Calculations on Ta3CN2 in Amm2, No. 38 (+1% biaxial strain parallel to (010)) with GGA-PBE (remark: doubtful: the average over energy may be far from the value at the Fermi level itself, and can even change the other way) yield a density of states within about 0.2 eV of the Fermi level of 0.220 states/eV per atom.

With PET-MAD-S 1.6 (machine-learned potential), we obtain for Pb8SeTe7 in C2/m a formation energy of -0.54 eV per atom.